Calculated properties

With r2SCAN, we obtain for LuPb3 in Pm-3m (remark: elastically unstable) an elastic constant (C11) of 51.0 GPa, an elastic constant (C12) of 57.8 GPa and an elastic constant (C44) of 15.3 GPa.

Calculations on AlCoVTi in F-43m with r2SCAN yield a magnetisation of 0.64 T.

With r2SCAN, we obtain for RhY₂Ge in P2₁/m an elastic constant (C44) of 39.9 GPa, an elastic constant (C55) of 30.2 GPa, an elastic constant (C66) of 43.3 GPa, an elastic constant (C15) of -2.2 GPa, an elastic constant (C25) of 2.0 GPa and an elastic constant (C35) of 5.5 GPa.

With HSE06, we obtain for C₆H₅Br₃Se in C2/c a computed band gap of 2.35 eV.